When an O atom (bonded to 1 In and 2 Ga; 2.92 Å from the defect) at an O vacancy holding one H (charge +1; as H on metal; the missing O was bonded to 3 In and 1 Ga; nearest metals Ga at 1.9 Å, In at 2.5 Å, In at 2.5 Å, In at 2.6 Å and Ga at 3.3 Å) in low-density non-crystalline InGaZnO$_4$ (mass density 5.53 g/cm³) is calculated with DFT (r2SCAN) (remark: not checked against measurements; a learned potential made the glass; without the cell's charged background, about 0.2 eV higher per unit of positive charge; with the core hole its sign may differ), the initial-state contribution to the O 1s binding energy shift from the average over O atoms in the defect-free film is -0.24 eV and the initial-state contribution to the O 1s binding energy shift, referenced to the same atom with no defect present is -0.03 eV.